{"compound": "NHNH* dissociation to NHN* + H* at the (10-15) surface of ruthenium", "method": "non-spin-polarized r²SCAN+rVV10//rev-vdW-DF2 in VASP", "remark": "the same calculation in rev-vdW-DF2 missed its lab check; these minima needn't be the lowest", "forward activation energy from the local minimum immediately preceding the transition state [eV]": 1.034, "reverse barrier from the local minimum just after the transition state [eV]": 0.796}
{"compound": "CCCHCCC* fragmentation step giving CHCCC* + C2* on an Mo(321) slab", "method": "non-spin-polarized r²SCAN+rVV10//rev-vdW-DF2", "remark": "the same calculation in rev-vdW-DF2 missed its lab check; these minima needn't be the lowest", "forward activation energy from the local minimum immediately preceding the transition state [eV]": 0.409, "reverse barrier from the local minimum just after the transition state [eV]": 1.006}
{"compound": "CHCHO* fragmentation step giving HCO* + CH* on an Rh(111) slab", "method": "non-spin-polarized r²SCAN+rVV10//rev-vdW-DF2 in VASP", "remark": "the same calculation in rev-vdW-DF2 missed its lab check; these minima needn't be the lowest", "forward activation energy from the local minimum immediately preceding the transition state [eV]": 0.539, "reverse barrier from the local minimum just after the transition state [eV]": 0.876}